Calculated properties

crystal & system & theory & remark & potential energy change ΔV at 34.4 fs along the trajectory [eV] & potential energy change ΔV at 43.4 fs along the trajectory [eV] & potential energy change ΔV at 52.3 fs along the trajectory [eV] & potential energy change ΔV at 61.2 fs along the trajectory [eV] & potential energy change ΔV at 70.1 fs along the trajectory [eV] & potential energy change ΔV at 110.9 fs along the trajectory [eV] \\
\hline
F/Si(100) at a coverage of 13.5 atoms/nm² (starting from the clean p(2×2) buckled-dimer surface) & one impact of a neutral 25 eV Ne atom, normal incidence, aimed 0.1 Å from the highest Si atom, on a line passing 1.30 Å from F 0.8 Å above the top and 1.50 Å from F 0.6 Å above the top, slab at 0 K, depth measured below the host's highest atom, negative above it & r2SCAN molecular dynamics & one trajectory, not a mean & 8.08 & 6.83 & 9.53 & 12.99 & 14.02 & 13.17 \\